Computed values

| compound | case | method | remark | result |
|---|---|---|---|---|
| HfO₂ (amorphous, 6.7 surface OH per nm²) | surface O atom (bonded to H and Hf, and to Mo of the adsorbate; 0.1 Å below the adsorbate-free surface's top heavy atom; one of 2 alike) beside intact adsorbed Mo(NMe2)4, coverage 0.84 per nm² | r2SCAN ΔSCF on r2SCAN+rVV10 geometries | its lab check passed, but had no case like this; one small patch, and a learned potential made the glass; a lower magnetic state wasn't used; at best metastable, as a reacted form is lower | O 1s core ionization energy (relative to the vacuum level of the surface with no adsorbate, calibrated using one experimental peak) 536.00 eV; oxygen 1s core-electron binding energy shift (ΔCEBE) from the same level in the substrate 1.65 eV; initial-state contribution to the O 1s core-level shift relative to the substrate peak 0.71 eV; final-state component of the O 1s CLS (referenced to the substrate line) 0.94 eV |
| amorphous SiO2 between TaN(001) electrodes with 4.0 more O per nm² | O atom (bonded to 1 Si at 1.64 Å and 1 Ta at 1.91 Å with an angle of 134°; 2.5 Å from the defect's centre; 2.0 Å into the amorphous SiO2 from the electrode's outer plane) at an O vacancy (3.9 Å into the amorphous SiO2 from the electrode's outer plane) in a stack | LAK ΔSCF on r2SCAN geometries | atoms' shifts narrowly missed their lab check; one small model of the interface; the oxide's binding energies are probably too high | O 1s XPS peak position in binding energy (EF = 0, calibrated to one measured peak) 531.21 eV |
| fluorine-terminated anatase TiO₂(101) (5.2 terminal F/nm², 5.2 bridging F/nm²) | O atom (bonded to H and C, and to Ti of the surface; donating an H bond to F) of intact adsorbed acetylacetone (enol), coverage 0.86 per nm² | HSE06 ΔSCF on r2SCAN+rVV10 geometries | its lab check passed, but had no case like this; a bond of the surface opens | O 1s core ionization energy (relative to the vacuum level of the surface with no adsorbate, calibrated using one experimental peak) 540.66 eV; oxygen 1s core-electron binding energy shift (ΔCEBE) from the same level in the substrate 3.13 eV |
| fluorinated wurtzite ZnO(10-10), with 11.9 F per nm² | surface O atom (bonded to 2 Zn, and to Al of the adsorbate; 1.5 Å below the adsorbate-free surface's top heavy atom) beside reacted AlMe2Cl (split into C2H6Al (on F, O and Zn) and Cl (on Zn)), coverage 0.75 per nm² | r2SCAN ΔSCF on r2SCAN+rVV10 geometries | its lab check passed, but had no case like this; the surface is metastable, as it has a lower form; other products may be lower | O 1s core ionization energy (relative to the vacuum level of the surface with no adsorbate, calibrated using one experimental peak) 537.33 eV; oxygen 1s core-electron binding energy shift (ΔCEBE) from the same level in the substrate 0.16 eV; initial-state contribution to the O 1s core-level shift relative to the substrate peak -0.31 eV; final-state component of the O 1s CLS (referenced to the substrate line) 0.47 eV |
| bare bixbyite In2O3(111) | O atom (in CHO2; bonded to C, and to In of the surface; one of 2 alike) of reacted HCOOH (split into CHO2 (on In) and H (on O)), coverage 0.56 per nm² | r2SCAN ΔSCF on r2SCAN+rVV10 geometries | other products may be lower | O 1s core ionization energy (relative to the vacuum level of the surface with no adsorbate, calibrated using one experimental peak) 537.31 eV; oxygen 1s core-electron binding energy shift (ΔCEBE) from the same level in the substrate 2.37 eV; initial-state contribution to the O 1s core-level shift relative to the substrate peak 0.82 eV; final-state component of the O 1s CLS (referenced to the substrate line) 1.55 eV |
| InGaZnO₄ (amorphous, 6.9 surface OH per nm²) | O atom (in Cl2HOSi; bonded to H and Si; donating an H bond to O) of the adsorbed product of the step O-SiCl3* + H2O → O-SiCl2(OH)* + HCl (earlier: SiCl4 binds at O-H and loses Cl as HCl), coverage 0.86 per nm² | HSE06 ΔSCF on r2SCAN+rVV10 geometries | its lab check passed, but had no case like this; one small patch, and a learned potential made the glass; the surface is metastable, as it has a lower form; the product may have lower forms | O 1s core ionization energy (relative to the vacuum level of the surface with no adsorbate, calibrated using one experimental peak) 536.87 eV; oxygen 1s core-electron binding energy shift (ΔCEBE) from the same level in the substrate 2.33 eV |
| monoclinic HfO₂(001) sandwiched between Ti₃AlC(001) electrodes | O atom (bonded to 1 Ti at 1.99 Å and 2 Hf at 2.00 to 2.21 Å; 3.2 Å from the defect's centre; 1.9 Å into the monoclinic HfO2(001) from the electrode's outer plane) at C on O's site (1.5 Å outside the electrode's outer plane) in a stack | PBEsol ΔSCF on r2SCAN geometries | atoms' shifts narrowly missed their lab check; one small model of the interface; atoms move off their sites; the stack's own moments are left out; the oxide's binding energies are probably too high | O 1s XPS peak position in binding energy (EF = 0, calibrated to one measured peak) 530.76 eV |
| OH-terminated m-ZrO₂(-111) (4.5 bridging OH nm⁻²) | O atom (bonded to C, and to Zr of the surface) of intact adsorbed tricarbonyl(1,3-cyclohexadiene)ruthenium, coverage 0.75 per nm² | PBEsol ΔSCF on r2SCAN+rVV10 geometries | its lab check passed, but had no case like this | O 1s core ionization energy (relative to the vacuum level of the surface with no adsorbate, calibrated using one experimental peak) 538.64 eV; oxygen 1s core-electron binding energy shift (ΔCEBE) from the same level in the substrate 3.81 eV |
| Ta₂O₅ (amorphous, 4.7 surface OH per nm²) | surface O atom (bonded to H and Ta, and to Ta of the adsorbate; level with the adsorbate-free surface's top heavy atom) beside the adsorbed product of the step O-H* + O-Ta(NMe2)4* → (O)2Ta(NMe2)3* + HNMe2 (earlier: Ta(NMe2)5 binds at O-H and loses NMe2 as HNMe2), coverage 0.79 per nm² | HSE06 ΔSCF on r2SCAN+rVV10 geometries | its lab check passed, but had no case like this; one small patch, and a learned potential made the glass; the surface is metastable, as it has a lower form; the product may have lower forms | O 1s core ionization energy (relative to the vacuum level of the surface with no adsorbate, calibrated using one experimental peak) 537.15 eV; oxygen 1s core-electron binding energy shift (ΔCEBE) from the same level in the substrate 1.83 eV |
| clean hexagonal 4H-SiC(11-20) | O atom (bonded to H and C, and to Si of the surface) of intact adsorbed MeOH, coverage 0.93 per nm² | r2SCAN ΔSCF on r2SCAN+rVV10 geometries | at best metastable, as a reacted form is lower | O 1s core ionization energy (relative to the vacuum level of the surface with no adsorbate, calibrated using one experimental peak) 539.25 eV |
| hydroxylated α-Al2O3(1-102), with 4.1 terminal OH and 4.1 bridging OH per nm² | O atom (bonded to H and C, and to Al of the surface; accepting an H bond from O, donating an H bond to O) of intact adsorbed EtOH, coverage 0.82 per nm² | PBEsol ΔSCF on r2SCAN+rVV10 geometries | - | O 1s core ionization energy (relative to the vacuum level of the surface with no adsorbate, calibrated using one experimental peak) 538.26 eV; oxygen 1s core-electron binding energy shift (ΔCEBE) from the same level in the substrate 2.40 eV |
| clean Ta(110) surface | O atom (in C4O4W; bonded to C, and to 3 Ta of the surface; one of 3 alike) of the adsorbed product of the step W(CO)5* → W(CO)4* + CO* (earlier: W(CO)6 dissociates at its bond to CO), coverage 0.81 per nm² | r2SCAN ΔSCF on r2SCAN+rVV10 geometries | its lab check passed, but had no case like this; the product may have lower forms | BE(O 1s) relative to the Fermi edge with single-line experimental calibration 532.10 eV |
| hydroxylated rutile SnO2(110), with 4.7 terminal OH and 4.7 bridging OH per nm² | O atom (in C2H3O2; bonded to C; accepting an H bond from O) of the adsorbed product of the step OH* + AcOH → OAc* + H2O, coverage 0.78 per nm² | r2SCAN ΔSCF on r2SCAN+rVV10 geometries | its lab check passed, but had no case like this; the product may have lower forms | O 1s core ionization energy (relative to the vacuum level of the surface with no adsorbate, calibrated using one experimental peak) 537.06 eV; oxygen 1s core-electron binding energy shift (ΔCEBE) from the same level in the substrate 1.06 eV; initial-state contribution to the O 1s core-level shift relative to the substrate peak -0.28 eV; final-state component of the O 1s CLS (referenced to the substrate line) 1.34 eV |
| distorted cubic TaN(100) without adsorbates | O atom (bonded to H, and to Ta of the surface) of intact adsorbed OH, coverage 0.65 per nm² | r2SCAN ΔSCF on r2SCAN+rVV10 geometries | its lab check passed, but had no case like this; the thin slab distorts; the surface is metastable, as it has a lower form; the slab is probably too thin, so it may be 0.4 eV off | BE(O 1s) relative to the Fermi edge with single-line experimental calibration 531.43 eV |
| β-Si₃N₄(0001) (6.0 OH/nm², 6.0 NH/nm²) | surface O atom (bonded to Si; accepting 3 H bonds from N; level with the adsorbate-free surface's top heavy atom) beside reacted Ta(NtBu)(NEt2)3 (turned into C16H40N4Ta (with H from the slab, with no bond to the surface)), coverage 0.67 per nm² | r2SCAN ΔSCF on r2SCAN+rVV10 geometries | its lab check passed, but had no case like this; the surface is metastable, as it has a lower form; other products may be lower | O 1s core ionization energy (relative to the vacuum level of the surface with no adsorbate, calibrated using one experimental peak) 535.06 eV |
| amorphous SiO₂ (OSiMe3: 2.1 nm⁻², OH: 2.1 nm⁻²) | O atom (in C4H13HfO4; bonded to H, C and Hf) of reacted Hf(OMe)4 (turned into C4H13HfO4 (with H from the slab, on O)), coverage 0.69 per nm² | HSE06 ΔSCF on r2SCAN+rVV10 geometries | its lab check passed, but had no case like this; one small patch, and a learned potential made the glass; the surface is metastable, as it has a lower form; other products may be lower | O 1s core ionization energy (relative to the vacuum level of the surface with no adsorbate, calibrated using one experimental peak) 538.46 eV; oxygen 1s core-electron binding energy shift (ΔCEBE) from the same level in the substrate 0.92 eV |